DFT results

- In5AlP4As2 in P3m1, +2.4% biaxial strain in the (0001) plane: PBEsol atomic volume 26.3 Å3/atom
- monoclinic Sr-Cd-Sn compound Sr2CdSn3 in Cm, no. 8: PBEsol (remark: without LO-TO splitting) maximum zone-center phonon frequency (no LO-TO splitting) 138 cm-1
- A15 V3Au in Pm-3n, no. 223, +1.2% isotropic strain within the (001) plane: MACE-MPA-0 (machine-learned potential) strain energy per atom 2.149 meV atom⁻¹, mean in-plane stress σ_∥ (positive = tensile) 2.147 GPa
- rhombohedral Rb3Al2GaBi3H3 in R3, no. 146, [1-100] axis strained uniaxially by +3%: r²SCAN atomic volume 28.4 Å3/atom
- orthorhombic ordered Hf0.75Zr0.25N in Pmm2, no. 25, in the Hf3TiN4 lattice: HSE06 electronic DOS in a window of about ±0.2 eV centered on the Fermi energy 0.178 states/eV per atom
- monoclinic lithium calcium iodide (Li2CaI4) in C2/m, no. 12: HSE06 (remark: without LO-TO splitting) maximum zone-center phonon frequency (no LO-TO splitting) 306 cm-1
- monoclinic Sr2CaSnTe3Se in Pm, no. 6: HSE06 (remark: doubtful: it includes the strain energy of another functional's geometry) formation energy referenced to the P2/m phases of Sr2CaSnTe4 and Sr2CaSnSe4 11.33 meV atom⁻¹
- tetragonal Ti-Cu-Ga compound Ti2Cu3Ga in P4/mmm, no. 123, in the Ti2Ru3Ga lattice: PBEsol total magnetic moment per atom 0.12 μB per atom
- hexagonal Zr-Ni-In compound ZrNi2In in P6_3/mmc, no. 194: r²SCAN volumetric mass density 8.447 g cm⁻³, mean nearest-neighbour distance 2.594 Å, unit-cell edge length a 4.289 Å, length of lattice vector c 7.984 Å, average In-site bond length (6 nearest neighbors) 2.581 Å
- rhombohedral rubidium silver rhodium fluoride (RbAg2RhF6) in R-3, no. 148: PBEsol low-frequency dielectric constant 6.8
- ilmenite-type ZnGeO3, -1.5% isotropic strain within the (11-20) plane: r²SCAN strain energy per atom 4.880 meV atom⁻¹, mean in-plane stress σ_∥ (positive = tensile) -5.410 GPa
- cubic Sc-Ir-Ni-In compound ScIrNiIn in F-43m, no. 216: PBEsol enthalpy of formation -0.53 eV/atom
- orthorhombic CsHO in Cmc2_1, no. 36, -1.5% isotropic strain within the (001) plane: r2SCAN+D3(BJ) atomic volume 17.9 Å3/atom
- calcite-type SrCO3: MACE-MPA-0 (machine-learned potential) enthalpy of formation -2.44 eV/atom; vs experiment: SrCO3 (strontianite, Pnma): formation enthalpy = -1218 kJ/mol (298 K)
- rhombohedral lithium iridium selenide (LiIrSe2) in R-3m, no. 166, -3% isotropic strain within the (11-20) plane: WC atomic volume 17.6 Å3/atom
- orthorhombic barium zinc oxide (BaZnO2) in Cmcm, no. 63, -1% isotropic strain within the (001) plane: TASK calculated band gap 3.89 eV
- trigonal In4Al2As3Sb3 in P3m1, no. 156: r²SCAN (remark: without LO-TO splitting) maximum zone-center phonon frequency (no LO-TO splitting) 356 cm-1
- rock salt InSe, [001] axis strained uniaxially by +3%: HSE06 calculated band gap 0.00 eV; vs experiment: unstrained InSe (phase not stated): band gap = 1.25 eV
- ZrFe4Co in R3m: r²SCAN volumetric mass density 7.706 g cm⁻³, mean nearest-neighbour distance 2.541 Å, unit-cell edge length a 4.872 Å, length of lattice vector c 11.75 Å, mean Co–neighbor distance (6 nearest neighbors) 2.411 Å, mean Fe–neighbor distance (6 nearest neighbors) 2.528 Å
- rhombohedral InGa3P3As in R3m, no. 160: GFN1-xTB (tight binding) atomic volume 23.4 Å3/atom
- SrIrNiB2 in I-4m2: MACE-MPA-0 (machine-learned potential) atomic volume 15.5 Å3/atom
- orthorhombic Cd5BeS4Se2 in Pmm2, no. 25: SevenNet-0 (machine-learned potential) enthalpy of formation -0.64 eV/atom
- tetragonal Ta-Au-Al compound Ta2AuAl in I4/mmm, no. 139: SevenNet-l3i5 (machine-learned potential) (remark: without LO-TO splitting) maximum zone-center phonon frequency (no LO-TO splitting) 273 cm-1
- La2PtSi2Ge in Pmm2: r2SCAN+SOC atomic volume 22.4 Å3/atom
- tetragonal indium gallium aluminum arsenide (In3Ga2Al2As7) in I-4m2, no. 119: PBEsol lowest zone-center optical phonon frequency (negative if imaginary) 38.23 cm-1
- Pb5SnS4Se2 in P-3m1, +2.4% biaxial strain in the (11-20) plane: SevenNet-l3i5 (machine-learned potential) lowest zone-center optical phonon frequency (negative if imaginary) -71.09 cm-1
- Li2ZrF6 in P-31m: PBEsol mean electronic dielectric constant ε_∞ 2.371, n_avg (long-wavelength limit, mean over directions) 1.540, n_e − n_o 0.011
- SiSn in P63mc: r²SCAN lowest zone-center optical phonon frequency (negative if imaginary) 46.66 cm-1
- D019 YMg3 in P63/mmc: PET-OMAD-S (machine-learned potential) enthalpy of formation -0.10 eV/atom
- CsCl-type NiMn, [001] axis strained uniaxially by +4.5%: rMS-RPBEl electronic DOS in a window of about ±0.2 eV centered on the Fermi energy 0.416 states/eV per atom, average v_F 5.066 10⁵ m/s, spin polarisation near the Fermi level -18.98 %, maximum spin magnetic moment on a single atom 3.742 μB, strain energy per atom -2.745 meV atom⁻¹, σ_uniaxial (tensile > 0) 1.272 GPa
- orthorhombic Zr-Ti-W compound ZrTiW in Imma, no. 74: PBEsol (remark: without LO-TO splitting) maximum zone-center phonon frequency (no LO-TO splitting) 320 cm-1
- chalcopyrite CuTlTe2: LDA lowest zone-center optical phonon frequency (negative if imaginary) 34.42 cm-1